N_O + H near the interface of amorphous Al2O3 on amorphous InGa3Zn2O8, within non-crystalline InGa3Zn2O8, 2.5 Å from interface no. 1 by HISS (remark: one site in one model; a metastable level in HSE06; the passivant doesn't stay bonded at the defect; includes a wider rearrangement of the stack; the same calculation in HSE06 missed its lab check) → transition level above valence band of amorphous InGa3Zn2O8 (+1/0) 1.38 eV
amorphous HfO2 with 6.7 OH per nm², surface Hf atom (bonded to 7 O; 3.1 Å below the adsorbate-free surface's top heavy atom) beside intact adsorbed TiF4, coverage 0.84 per nm² by r2SCAN ΔSCF on r2SCAN+rVV10 geometries (remark: its lab check passed, but had no case like this; one small patch, and a learned potential made the glass; partly dissociated, with a bond stretched by over 18%; its calibration, in a metal, may not carry over; a bond of the surface opens; less sure for a transition metal in a compound) → core-level Hf 4f7/2 binding energy (from the vacuum level of the adsorbate-free surface, calibrated to one measured line) 21.08 eV